r²SCAN predicts that Fe4Rh5Zn (P4/mmm) has a lattice constant a of 2.995 Å, a lattice constant c of 14.93 Å, a density of 9.964 g/cm³, a mean distance to the nearest neighbour of 2.574 Å and a shortest distance between two atoms of 2.546 Å.

r²SCAN predicts that Cd<sub>2</sub>ZnS<sub>2</sub>Te (#8) has a lattice constant a of 13.95 Å, a lattice constant b of 4.170 Å and a lattice constant c of 5.915 Å.

HSE gives a neutral N interstitial in Y6Sb5Se (C2/m) (36-atom cell, from the pure elements) (remark: doubtful: it includes the strain energy of another functional's geometry) a formation energy of 0.46 eV.

GGA-PBEsol predicts that the (1 0 0) face of Cs<sub>2</sub>CuMnCl<sub>6</sub> (#139) (film thickness 7.2 Å) has a magnetic moment of 0.40 μB per atom.

r²SCAN predicts that a tin-on-bismuth substitution in ordered Cs<sub>0.5</sub>K<sub>0.5</sub>PbBi (#8) (1 of 12 replaced) has a density of states within about 0.4 eV of the Fermi level of 0.164 states/eV per atom.

HSE predicts that a neutral missing carbon atom (next to 1 Hf, 3 Nb and 2 W) in HfNb<sub>4</sub>WC<sub>4</sub> (#2) (simulation box of 30 atoms) has a density of states within about 0.4 eV of the Fermi level of 0.288 states/eV per atom.

GGA-PBEsol predicts that MgTiAuAg (#216) has a density of states within about 0.2 eV of the Fermi level of 0.590 states/eV per atom, a mean Fermi velocity of 3.665 10⁵ m/s, a shear modulus (Hill average) of 42.72 GPa, a Young's modulus (Hill average) of 114.4 GPa, an elastic constant C11 of 141.4 GPa and an elastic constant C12 of 106.5 GPa.

GGA-PBEsol gives Ag<sub>5</sub>Sn (#12) a bulk modulus of 108 GPa.

GGA-PBEsol gives SrAgAl<sub>5</sub>Ga (#99) a bulk modulus of 68 GPa.

HSE gives Mg<sub>2</sub>BiAsO<sub>6</sub> (#63) a computed widest gap near the Fermi level of 4.863 eV and a computed gap between filled and empty levels of 4.863 eV.

PET-OMAD-S (machine-learned potential) predicts that TaVCuPtPd<sub>12</sub> (#71) has a bulk modulus of 205 GPa.

BEEF-vdW predicts that the (0 1 0) face of LiSrAs (#62) (film thickness 6.7 Å) has an electron affinity of 2.55 eV.

HSE gives Bi2Si3O9 (P63/m) a computed widest gap near the Fermi level of 5.099 eV and a computed gap between filled and empty levels of 5.099 eV.

r2SCAN+rVV10 predicts that neutral interstitial sodium in ordered Rb<sub>1.5</sub>Na<sub>0.5</sub>RuO<sub>4</sub> (#164) (simulation box of 28 atoms) has a net spin moment of the cell of 7 μB and a largest spin moment on one atom of 0.904 μB.

BEEF-vdW predicts that W<sub>7</sub>Mo<sub>5</sub> (#65) has a density of states within about 0.4 eV of the Fermi level of 0.567 states/eV per atom.

rVV10 predicts that a sheet of HfS2 (R-3m) (3 layers) has an electron effective mass of 0.43 electron masses.